DFT results

Task: estimate the r2SCAN+rVV10 result for monoclinic La4Se8Sr3 (C2/m, monoclinic).
Answer: La 5d PDOS per atom integrated over occupied states 2.0, La 4f PDOS per atom integrated over occupied states 0.2, centre of gravity of the occupied La 4f states with respect to the Fermi energy -3.09 eV, Se 4p PDOS per atom integrated over occupied states 4.8 and centre of gravity of the occupied Se 4p states with respect to the Fermi energy -3.81 eV

Task: estimate the r2SCAN result for orthorhombic LaNbO4 (Cmc2_1, orthorhombic).
Answer: La 5d PDOS per atom integrated over occupied states 1.0, centroid of the occupied La 5d PDOS (E_VBM = 0) -2.44 eV, La 4f PDOS per atom integrated over occupied states 0.2, centroid of the occupied La 4f PDOS (E_VBM = 0) -1.32 eV, Nb 4d PDOS per atom integrated over occupied states 2.5 and centroid of the occupied Nb 4d PDOS (E_VBM = 0) -3.46 eV

Q: What does r2SCAN give for tetragonal O6RuSbSc (P4_2nm, tetragonal)?
A: The Sb 5p PDOS per atom integrated over occupied states is 1.0, the centroid of the occupied Sb 5p PDOS (E_VBM = 0) is -5.93 eV, the O 2p PDOS per atom integrated over occupied states is 5.0 and the centroid of the occupied O 2p PDOS (E_VBM = 0) is -3.75 eV.

Task: estimate the r2SCAN+U result for orthorhombic Cl7K2Pu2 (Cmmm, orthorhombic).
Answer: K 3p PDOS per atom integrated over occupied states 5.9, centre of gravity of the occupied K 3p states with respect to the Fermi energy -15.39 eV, Pu 6d PDOS per atom integrated over occupied states 1.2, Pu 5f PDOS per atom integrated over occupied states 5.6, centre of gravity of the occupied Pu 5f states with respect to the Fermi energy -1.40 eV and Cl 3p PDOS per atom integrated over occupied states 5.5

Q: What does r2SCAN give for tetragonal AuNTi2V (P4/mmm, tetragonal)?
A: The Ti 3d PDOS per atom integrated over occupied states is 2.8, the centre of gravity of the occupied Ti 3d states with respect to the Fermi energy is -2.35 eV, the V 3d PDOS per atom integrated over occupied states is 3.8, the centre of gravity of the occupied V 3d states with respect to the Fermi energy is -1.94 eV, the Au 5d PDOS per atom integrated over occupied states is 9.5 and the centre of gravity of the occupied Au 5d states with respect to the Fermi energy is -5.33 eV.

Q: What does r2SCAN give for tetragonal Cu2InY5 (I4/mcm, tetragonal)?
A: The Y 4d PDOS per atom integrated over occupied states is 2.1, the centre of gravity of the occupied Y 4d states with respect to the Fermi energy is -1.44 eV, the Cu 3d PDOS per atom integrated over occupied states is 9.7, the centre of gravity of the occupied Cu 3d states with respect to the Fermi energy is -3.29 eV, the In 5s PDOS per atom integrated over occupied states is 1.2 and the centre of gravity of the occupied In 5s states with respect to the Fermi energy is -5.69 eV.

Task: estimate the r2SCAN result for orthorhombic AlY3 (Immm, orthorhombic).
Answer: Y 4d PDOS per atom integrated over occupied states 2.1, centre of gravity of the occupied Y 4d states with respect to the Fermi energy -1.16 eV, Al 3p PDOS per atom integrated over occupied states 2.4 and centre of gravity of the occupied Al 3p states with respect to the Fermi energy -1.77 eV

Task: estimate the r2SCAN result for orthorhombic AuCu2Zn (Pmm2, orthorhombic).
Answer: Cu 3d PDOS per atom integrated over occupied states 9.8, centre of gravity of the occupied Cu 3d states with respect to the Fermi energy -2.97 eV, Au 5d PDOS per atom integrated over occupied states 9.8, centre of gravity of the occupied Au 5d states with respect to the Fermi energy -5.18 eV, Zn 3d PDOS per atom integrated over occupied states 10 and centre of gravity of the occupied Zn 3d states with respect to the Fermi energy -7.82 eV

Task: estimate the r2SCAN result for orthorhombic HoPt (Pnma, orthorhombic).
Answer: Ho 5d PDOS per atom integrated over occupied states 2.0, centre of gravity of the occupied Ho 5d states with respect to the Fermi energy -2.88 eV, Pt 5d PDOS per atom integrated over occupied states 9.0 and centre of gravity of the occupied Pt 5d states with respect to the Fermi energy -3.51 eV

Task: estimate the r2SCAN result for orthorhombic BaGa2Pt (Cmcm, orthorhombic).
Answer: Ba 5p PDOS per atom integrated over occupied states 5.9, centre of gravity of the occupied Ba 5p states with respect to the Fermi energy -13.86 eV, Pt 5d PDOS per atom integrated over occupied states 9.0, centre of gravity of the occupied Pt 5d states with respect to the Fermi energy -3.56 eV, Ga 4s PDOS per atom integrated over occupied states 1.3 and centre of gravity of the occupied Ga 4s states with respect to the Fermi energy -6.20 eV

Q: What does r2SCAN give for monoclinic Au3GaInSb (P2_1/m, monoclinic)?
A: The Au 5d PDOS per atom integrated over occupied states is 9.6, the centre of gravity of the occupied Au 5d states with respect to the Fermi energy is -5.10 eV, the In 5s PDOS per atom integrated over occupied states is 1.4, the centre of gravity of the occupied In 5s states with respect to the Fermi energy is -5.40 eV, the In 5p PDOS per atom integrated over occupied states is 2.0 and the centre of gravity of the occupied In 5p states with respect to the Fermi energy is -3.82 eV.

Q: What does r2SCAN give for hexagonal CoSnZr (P-62m, hexagonal)?
A: The Sn 5p PDOS per atom integrated over occupied states is 3.0 and the centre of gravity of the occupied Sn 5p states with respect to the Fermi energy is -3.45 eV.

Task: estimate the r2SCAN+rVV10 result for K6Sn3As5 (Pmmn).
Answer: K 3p PDOS per atom integrated over occupied states 6.0, centroid of the occupied K 3p PDOS (E_VBM = 0) -14.54 eV, Sn 5s PDOS per atom integrated over occupied states 1.4, centroid of the occupied Sn 5s PDOS (E_VBM = 0) -7.19 eV, Sn 5p PDOS per atom integrated over occupied states 2.4 and As 4s PDOS per atom integrated over occupied states 1.7

Task: estimate the r2SCAN result for Ba8PdAu2In (P2/m).
Answer: Ba 5p PDOS per atom integrated over occupied states 6.0, centre of gravity of the occupied Ba 5p states with respect to the Fermi energy -14.60 eV, Pd 4d PDOS per atom integrated over occupied states 9.7, centre of gravity of the occupied Pd 4d states with respect to the Fermi energy -2.99 eV, Au 5d PDOS per atom integrated over occupied states 9.9 and centre of gravity of the occupied Au 5d states with respect to the Fermi energy -4.83 eV

Q: What does r2SCAN give for tetragonal CuFeIn2Rh4 (P4/mmm, tetragonal)?
A: The In 5s PDOS per atom integrated over occupied states is 1.1, the centre of gravity of the occupied In 5s states with respect to the Fermi energy is -6.44 eV, the In 5p PDOS per atom integrated over occupied states is 2.2 and the centre of gravity of the occupied In 5p states with respect to the Fermi energy is -3.59 eV.

Task: estimate the r2SCAN+U result for Cu6MgOF11 (P1).
Answer: Cu 3d PDOS per atom integrated over occupied states 9.2, centroid of the occupied Cu 3d PDOS (E_VBM = 0) -3.99 eV, O 2p PDOS per atom integrated over occupied states 5.1, centroid of the occupied O 2p PDOS (E_VBM = 0) -3.31 eV, F 2p PDOS per atom integrated over occupied states 5.7 and centroid of the occupied F 2p PDOS (E_VBM = 0) -5.32 eV

Task: estimate the r2SCAN result for tetragonal Ru5Sc2Si2Zr (P4/mbm, tetragonal).
Answer: Sc 3d PDOS per atom integrated over occupied states 1.7, centre of gravity of the occupied Sc 3d states with respect to the Fermi energy -1.86 eV, Zr 4d PDOS per atom integrated over occupied states 2.9, centre of gravity of the occupied Zr 4d states with respect to the Fermi energy -2.30 eV, Ru 4d PDOS per atom integrated over occupied states 7.5 and centre of gravity of the occupied Ru 4d states with respect to the Fermi energy -2.26 eV

Task: estimate the r2SCAN result for rhombohedral Au15In2Y2 (R-3m, rhombohedral).
Answer: Y 4d PDOS per atom integrated over occupied states 1.9, centre of gravity of the occupied Y 4d states with respect to the Fermi energy -3.09 eV, Au 5d PDOS per atom integrated over occupied states 9.7, centre of gravity of the occupied Au 5d states with respect to the Fermi energy -4.56 eV, In 5s PDOS per atom integrated over occupied states 1.4 and centre of gravity of the occupied In 5s states with respect to the Fermi energy -5.44 eV

Q: What does r2SCAN give for hexagonal As7Ni12Y2 (P-6, hexagonal)?
A: The Y 4d PDOS per atom integrated over occupied states is 2.4, the centre of gravity of the occupied Y 4d states with respect to the Fermi energy is -3.26 eV, the Ni 3d PDOS per atom integrated over occupied states is 8.9, the centre of gravity of the occupied Ni 3d states with respect to the Fermi energy is -2.12 eV, the As 4s PDOS per atom integrated over occupied states is 1.6 and the centre of gravity of the occupied As 4s states with respect to the Fermi energy is -12.63 eV.

Q: What does r2SCAN give for tetragonal Ga2MoTi5 (P-4m2, tetragonal)?
A: The Ga 4p PDOS per atom integrated over occupied states is 2.7 and the centre of gravity of the occupied Ga 4p states with respect to the Fermi energy is -2.60 eV.

Task: estimate the r2SCAN result for Er2O7Sn2 pyrochlore.
Answer: Er 5d PDOS per atom integrated over occupied states 1.1, centroid of the occupied Er 5d PDOS (E_VBM = 0) -2.57 eV, Sn 5s PDOS per atom integrated over occupied states 0.6, centroid of the occupied Sn 5s PDOS (E_VBM = 0) -6.22 eV, Sn 5p PDOS per atom integrated over occupied states 0.9 and centroid of the occupied Sn 5p PDOS (E_VBM = 0) -3.70 eV

Task: estimate the r2SCAN+U result for tetragonal CoF3Li2O (P4_1, tetragonal).
Answer: Co 3d PDOS per atom integrated over occupied states 6.8, centroid of the occupied Co 3d PDOS (E_VBM = 0) -4.47 eV, O 2p PDOS per atom integrated over occupied states 5.1, centroid of the occupied O 2p PDOS (E_VBM = 0) -2.17 eV, F 2p PDOS per atom integrated over occupied states 5.8 and centroid of the occupied F 2p PDOS (E_VBM = 0) -3.55 eV

Q: What does r2SCAN+rVV10 give for Fr2TeSe8 (P-1)?
A: The Te 5s PDOS per atom integrated over occupied states is 2.0, the centroid of the occupied Te 5s PDOS (E_VBM = 0) is -11.04 eV, the Te 5p PDOS per atom integrated over occupied states is 3.8, the centroid of the occupied Te 5p PDOS (E_VBM = 0) is -3.10 eV, the Se 4p PDOS per atom integrated over occupied states is 4.3 and the centroid of the occupied Se 4p PDOS (E_VBM = 0) is -3.62 eV.

Q: What does r2SCAN give for tetragonal InRu5Si2Y2 (P4/mbm, tetragonal)?
A: The In 5p PDOS per atom integrated over occupied states is 2.2, the centre of gravity of the occupied In 5p states with respect to the Fermi energy is -2.64 eV, the Si 3p PDOS per atom integrated over occupied states is 2.6 and the centre of gravity of the occupied Si 3p states with respect to the Fermi energy is -3.92 eV.

Task: estimate the r2SCAN result for rhombohedral Ga4Ni2RuY (R-3m, rhombohedral).
Answer: Y 4d PDOS per atom integrated over occupied states 2.1, centre of gravity of the occupied Y 4d states with respect to the Fermi energy -2.17 eV, Ni 3d PDOS per atom integrated over occupied states 8.9, centre of gravity of the occupied Ni 3d states with respect to the Fermi energy -2.11 eV, Ru 4d PDOS per atom integrated over occupied states 7.6 and centre of gravity of the occupied Ru 4d states with respect to the Fermi energy -2.63 eV

Q: What does r2SCAN give for orthorhombic GeLaSi (Imma, orthorhombic)?
A: The Ge 4p PDOS per atom integrated over occupied states is 2.7, the centre of gravity of the occupied Ge 4p states with respect to the Fermi energy is -3.50 eV, the Si 3p PDOS per atom integrated over occupied states is 2.8 and the centre of gravity of the occupied Si 3p states with respect to the Fermi energy is -3.79 eV.

Q: What does r2SCAN give for krutaite (CuSe2)?
A: The Cu 3d PDOS per atom integrated over occupied states is 9.6, the centre of gravity of the occupied Cu 3d states with respect to the Fermi energy is -2.71 eV, the Se 4p PDOS per atom integrated over occupied states is 4.4 and the centre of gravity of the occupied Se 4p states with respect to the Fermi energy is -3.82 eV.

Q: What does r2SCAN give for triclinic Au13Cu2 (P-1, triclinic)?
A: The Cu 3d PDOS per atom integrated over occupied states is 9.8, the centre of gravity of the occupied Cu 3d states with respect to the Fermi energy is -2.27 eV, the Au 5d PDOS per atom integrated over occupied states is 9.8 and the centre of gravity of the occupied Au 5d states with respect to the Fermi energy is -4.39 eV.

Q: What does r2SCAN give for tetragonal CoGe2LaNi (I-4m2, tetragonal)?
A: The Ni 3d PDOS per atom integrated over occupied states is 8.9, the centre of gravity of the occupied Ni 3d states with respect to the Fermi energy is -2.05 eV, the Ge 4s PDOS per atom integrated over occupied states is 1.4, the centre of gravity of the occupied Ge 4s states with respect to the Fermi energy is -9.02 eV, the Ge 4p PDOS per atom integrated over occupied states is 3.1 and the centre of gravity of the occupied Ge 4p states with respect to the Fermi energy is -3.17 eV.

Task: estimate the r2SCAN result for KLaSiO4 (Pnma).
Answer: Si 3p PDOS per atom integrated over occupied states 0.9, centroid of the occupied Si 3p PDOS (E_VBM = 0) -3.51 eV, O 2p PDOS per atom integrated over occupied states 5.0 and centroid of the occupied O 2p PDOS (E_VBM = 0) -1.92 eV

Task: estimate the r2SCAN result for cubic Hf2MoNi (Fm-3m, cubic).
Answer: Hf 5d PDOS per atom integrated over occupied states 3.0, centre of gravity of the occupied Hf 5d states with respect to the Fermi energy -2.16 eV, Mo 4d PDOS per atom integrated over occupied states 5.6, centre of gravity of the occupied Mo 4d states with respect to the Fermi energy -1.56 eV, Ni 3d PDOS per atom integrated over occupied states 8.8 and centre of gravity of the occupied Ni 3d states with respect to the Fermi energy -2.21 eV

Q: What does r2SCAN+U give for Mn2O(BO3) (P21/c)?
A: The Mn 3d PDOS per atom integrated over occupied states is 5.0, the centroid of the occupied Mn 3d PDOS (E_VBM = 0) is -3.19 eV, the B 2p PDOS per atom integrated over occupied states is 1.0, the centroid of the occupied B 2p PDOS (E_VBM = 0) is -6.03 eV, the O 2p PDOS per atom integrated over occupied states is 5.1 and the centroid of the occupied O 2p PDOS (E_VBM = 0) is -4.35 eV.